DFT results

Q: What does HSE06@PBE give for tetragonal ordered Sn0.125Si0.375Ge0.5 (space group I-42m, #121) (+2.4% shear strain between [001] and [110])?
A: The theoretical direct band gap is 0.966 eV.

Q: What does SevenNet-0 (machine-learned potential) give for monoclinic ScAuCl4 (space group C2/m, #12) (remark: doubtful: it includes the strain energy of another functional's geometry)?
A: The E_form is -1.45 eV per atom.

Task: estimate the GGA-PBE result for FeCuZnAl (space group P4mm) (at 8 GPa).
Answer: net magnetic moment μ 0.49 μB/atom

Q: What does MACE-MPA-0 (machine-learned potential) give for monoclinic ZnCdCa2O4 (space group Cm, #8)?
A: The G_VRH is 25.49 GPa, the Young's modulus (Voigt–Reuss–Hill average) is 69.42 GPa, the Hill-averaged Poisson ratio is 0.362, the polycrystalline longitudinal elastic wave velocity vl is 5.266 km s⁻¹, the polycrystalline transverse sound velocity is 2.452 km s⁻¹ and the Debye temperature from elastic constants is 327.9 K.

Q: What does GGA-PBE give for orthorhombic TiSi (space group Cmmm, #65) (-2.4% uniaxial strain along [001])?
A: The a is 3.673 angstrom, the unit cell dimension b is 4.282 angstrom, the c-axis length is 3.711 angstrom, the mass per unit volume is 4.322 g cm⁻³, the nearest-neighbor distance averaged over all atoms is 2.611 angstrom and the minimum distance from Ti to its nearest neighbors is 2.611 angstrom.
In the lab, unstrained TiSi (FeB type, Pnma) shows a density of 4.34 g/cm³.

Task: estimate the r²SCAN result for trigonal Hg6S2Se3Te (space group P3m1, #156) (+1% biaxial strain in the (0001) plane).
Answer: total energy per atom referenced to zero strain 1.477 meV per atom and half-trace of the in-plane stress tensor (compression negative) 0.801 GPa

Task: estimate the GGA-PBEsol result for MgZnO2 (space group C2/m) (+2% uniaxial strain along [010]).
Answer: total energy per atom referenced to zero strain 2.821 meV per atom and σ (uniaxial, tension positive) 4.673 GPa

Task: estimate the LDA result for monoclinic Ti2SrBaO6 (space group Cm, #8) (+3.6% shear strain between [100] and [010]).
Answer: theoretical energy band gap 2.09 eV
In experiments on Ba0.5Sr0.5TiO3 (alloy, Pm-3m), the optical gap is 3.2 eV (film, spin-coated at 8000 rpm on Si, annealed at 850 C, Tauc plot from reflectance).

Task: estimate the LDA result for SnGeSe4 (space group P21/c) (+1.6% uniaxial strain along [010], other dimensions held).
Answer: total energy per atom referenced to zero strain 0.683 meV per atom and σ (uniaxial, tension positive) 0.676 GPa

Task: estimate the GGA-PBE result for a sheet of Ga2SeS.
Answer: theoretical energy band gap 1.99 eV

Q: What does GGA-PBEsol give for Li2CoGeO4 (space group P2/m) (+2% uniaxial strain along [010])?
A: The maximum distance from Ge to its first-shell neighbors is 1.975 angstrom and the average strain perpendicular to the loading direction is -0.467 %.

Q: What does GW (G0W0@PBE) give for monoclinic SiS2 (space group P2_1/c, #14)?
A: The theoretical direct band gap is 4.522 eV.